Computed values

interface of In$_{0.25}$Ga$_{0.75}$As$_{0.1875}$Sb$_{0.8125}$ with InGaSb (25% In), coherently strained to (001)-oriented GaSb by HSE06+SOC → conduction band offset (In$_{0.25}$Ga$_{0.75}$Sb relative to In$_{0.25}$Ga$_{0.75}$As$_{0.1875}$Sb$_{0.8125}$) 0.187 eV, valence band offset (In$_{0.25}$Ga$_{0.75}$As$_{0.1875}$Sb$_{0.8125}$ relative to In$_{0.25}$Ga$_{0.75}$Sb) -0.123 eV, theoretical bandgap of In$_{0.25}$Ga$_{0.75}$As$_{0.1875}$Sb$_{0.8125}$ 0.335 eV, theoretical bandgap of In$_{0.25}$Ga$_{0.75}$Sb 0.400 eV
BaSnO$_{3}$(110)/cubic CdS(110) heterojunction by r2SCAN+rVV10 with HSE06 band edges → valence band offset (BaSnO$_{3}$ relative to CdS) -1.46 eV, conduction band offset (BaSnO$_{3}$ relative to CdS) -0.988 eV
interface of GaAsSb (50% Sb) with InGaAs (37.5% In), coherently strained to (001)-oriented InP by HSE06+SOC → valence band offset (GaAs$_{0.5}$Sb$_{0.5}$ relative to In$_{0.375}$Ga$_{0.625}$As) 0.314 eV, theoretical bandgap of GaAs$_{0.5}$Sb$_{0.5}$ 0.741 eV, theoretical bandgap of In$_{0.375}$Ga$_{0.625}$As 0.602 eV
NaCl(100)/Bi$_{2}$Te$_{3}$(0001) heterojunction by r2SCAN+rVV10 with HSE06 band edges → valence band offset (NaCl relative to Bi$_{2}$Te$_{3}$) -2.18 eV, conduction band offset (NaCl relative to Bi$_{2}$Te$_{3}$) 4.24 eV
Fm-3m CaO(100) on P41212 SiO2(001) by r2SCAN+rVV10 with HSE06 band edges → valence band offset (CaO relative to SiO$_{2}$) 1.37 eV, conduction band offset (CaO relative to SiO$_{2}$) -0.877 eV
film of Pt$_{3}$Sc on a-SiO$_{2}$ by DFT-r2SCAN (remark: a learned potential made the glass) → metal gate effective work function 4.46 eV, work function of the separated electrode 4.10 eV, work per unit area to separate the interface without relaxation 1.07 J m⁻²
Ga$_{4}$CaO$_{7}$ (C2/c) by DFT-HSE06 → electron complexity factor (HSE06) 1, smallest principal electron effective mass (HSE06) 0.37 m_0, maximum eigenvalue of the electron effective mass tensor at the HSE06 level 0.39 m_0, HSE06 minimum direct CB1–CB2 splitting near the CBM 2.84 eV, assured HSE06 conduction-band complexity factor 1, assured electron density-of-states effective mass (HSE06) 0.38 m_0
interface of K$_{0.5}$Na$_{0.5}$NbO$_{3}$ with BaTiO$_{3}$, coherently strained to (001)-oriented K$_{0.5}$Na$_{0.5}$NbO$_{3}$ by a dielectric-dependent hybrid+SOC → valence band offset (K$_{0.5}$Na$_{0.5}$NbO$_{3}$ relative to BaTiO$_{3}$) -0.288 eV, theoretical bandgap of K$_{0.5}$Na$_{0.5}$NbO$_{3}$ 3.07 eV, theoretical bandgap of BaTiO$_{3}$ 3.20 eV
Pmn21 Cu2CdSiS4(010) on R-3m Sb2Te2Se(0001) by r2SCAN+rVV10 with HSE06 band edges → valence band offset (Cu$_{2}$CdSiS$_{4}$ relative to Sb$_{2}$Te$_{2}$Se) -1.20 eV, conduction band offset (Cu$_{2}$CdSiS$_{4}$ relative to Sb$_{2}$Te$_{2}$Se) 0.955 eV
InTe(100) on top of Y$_{3}$Al$_{5}$O$_{12}$(100), coincidence cell 2 by r2SCAN+rVV10 (remark: this method failed a lab check: work of separation) → ideal work of separation (W$_{sep}$) 0.809 J m⁻²
P6/mmm TiB2(10-12) on I-43m Ca4Al6O13(100) by r2SCAN+rVV10 → closest atomic contact across the interface 2.07 angstrom, interface dipole barrier 2.33 eV
P63/mmc Hf(0001) on R-3m KLaS2(0001) by r2SCAN+rVV10 → closest atomic contact across the interface 3.69 angstrom, interface dipole barrier 1.84 eV